When holes in Y4Al4O11 (space group P1) is calculated with r2SCAN+SOC, the thermopower S with 1e+18 carriers/cm³ at 600 K is 639 μV/K, the thermopower S with 1e+19 carriers/cm³ at 600 K is 441 μV/K, the thermopower S with 1e+20 carriers/cm³ at 600 K is 243 μV/K and the thermopower S with 1e+21 carriers/cm³ at 600 K is 65 μV/K.

When mobile holes (h⁺) in AlSO5H (space group C2/c, No. 15) is calculated with r2SCAN+SOC, the thermopower S with 1e+18 carriers/cm³ at 600 K is 783 μV/K, the thermopower S with 1e+19 carriers/cm³ at 600 K is 585 μV/K, the thermopower S with 1e+20 carriers/cm³ at 600 K is 387 μV/K and the thermopower S with 1e+21 carriers/cm³ at 600 K is 190 μV/K.

When mobile holes (h⁺) in TbTlS2 (space group R-3m, No. 166) is calculated with HSE06, the thermopower S with 1e+18 carriers/cm³ at 600 K is 456 μV/K, the thermopower S with 1e+19 carriers/cm³ at 600 K is 262 μV/K and the thermopower S with 1e+20 carriers/cm³ at 600 K is 102 μV/K.

We ran r2SCAN+SOC on electrons in Hf3SiO8 (space group P-43m) and found that its thermopower S with 1e+18 carriers/cm³ at 600 K is -747 μV/K, its thermopower S with 1e+19 carriers/cm³ at 600 K is -548 μV/K, its thermopower S with 1e+20 carriers/cm³ at 600 K is -352 μV/K and its thermopower S with 1e+21 carriers/cm³ at 600 K is -166 μV/K.

We ran HSE06+SOC on electron carriers in NiHfSi (space group Pnma, No. 62) and found that its thermopower S with 1e+18 carriers/cm³ at 600 K is -34 μV/K, its thermopower S with 1e+19 carriers/cm³ at 600 K is -36 μV/K, its thermopower S with 1e+20 carriers/cm³ at 600 K is -46 μV/K and its thermopower S with 1e+21 carriers/cm³ at 600 K is -75 μV/K.

When mobile holes (h⁺) in C16H14K2N6O5 (space group C2, No. 5) is calculated with HSE06+SOC (remark: The holes are so heavy that they may hop rather than move in bands, which the calculation assumes), the thermopower S with 1e+18 carriers/cm³ at 600 K is 764 μV/K, the thermopower S with 1e+19 carriers/cm³ at 600 K is 566 μV/K, the thermopower S with 1e+20 carriers/cm³ at 600 K is 367 μV/K and the thermopower S with 1e+21 carriers/cm³ at 600 K is 167 μV/K.

When mobile holes (h⁺) in ordered HgSe0.5S0.5 (space group I-42d, No. 122) is calculated with r2SCAN+SOC (remark: The undoped crystal's own electrons and holes change the coefficient by 10 μV/K or more up to 10¹⁹ per cm³ at 300 K, up to 10²⁰ at 600 K and up to 10²⁰ at 900 K, and the second set's often at heavier doping and lower temperature too. Those values, of which some even have their sign reversed, hang on the gap, and on giving electrons and holes the same relaxation time. r2SCAN can close a real gap. HSE06 gives these bands a gap of 0.01 eV), the thermopower S with 1e+18 carriers/cm³ at 600 K is -34 μV/K, the thermopower S with 1e+19 carriers/cm³ at 600 K is 16 μV/K, the thermopower S with 1e+20 carriers/cm³ at 600 K is 204 μV/K and the thermopower S with 1e+21 carriers/cm³ at 600 K is 96 μV/K.

When electron carriers in selenium dioxide (space group P212121, No. 19) is calculated with HSE06+SOC, the thermopower S with 1e+18 carriers/cm³ at 600 K is -758 μV/K, the thermopower S with 1e+19 carriers/cm³ at 600 K is -560 μV/K, the thermopower S with 1e+20 carriers/cm³ at 600 K is -362 μV/K and the thermopower S with 1e+21 carriers/cm³ at 600 K is -175 μV/K.

We ran HSE06+SOC on electron carriers in Al4As2O9 (space group Pbam, No. 55) and found that its thermopower S with 1e+18 carriers/cm³ at 600 K is -560 μV/K, its thermopower S with 1e+19 carriers/cm³ at 600 K is -363 μV/K, its thermopower S with 1e+20 carriers/cm³ at 600 K is -178 μV/K and its thermopower S with 1e+21 carriers/cm³ at 600 K is -54 μV/K.

When mobile holes (h⁺) in CuGeSiP3 (space group Cm, No. 8) is calculated with r2SCAN+SOC (remark: The undoped crystal's own electrons and holes change the coefficient by 10 μV/K or more up to 10²⁰ per cm³ at 300 K, up to 10²⁰ at 600 K and up to 10²⁰ at 900 K, and the second set's often at heavier doping and lower temperature too. Those values, of which some even have their sign reversed, hang on the overlap, and on giving electrons and holes the same relaxation time. r2SCAN can close a real gap. HSE06 gives these bands a gap of 0.37 eV), the thermopower S with 1e+18 carriers/cm³ at 600 K is -26 μV/K, the thermopower S with 1e+19 carriers/cm³ at 600 K is -19 μV/K, the thermopower S with 1e+20 carriers/cm³ at 600 K is 42 μV/K and the thermopower S with 1e+21 carriers/cm³ at 600 K is 37 μV/K.

We ran HSE06+SOC on electrons in BaTa2N4 (space group Cc) and found that its thermopower S with 1e+18 carriers/cm³ at 600 K is -737 μV/K, its thermopower S with 1e+19 carriers/cm³ at 600 K is -538 μV/K, its thermopower S with 1e+20 carriers/cm³ at 600 K is -342 μV/K and its thermopower S with 1e+21 carriers/cm³ at 600 K is -158 μV/K.

We ran HSE06+SOC on electron carriers in AlInO3 (space group R-3, No. 148) and found that its thermopower S with 1e+18 carriers/cm³ at 600 K is -433 μV/K, its thermopower S with 1e+19 carriers/cm³ at 600 K is -240 μV/K and its thermopower S with 1e+20 carriers/cm³ at 600 K is -85 μV/K.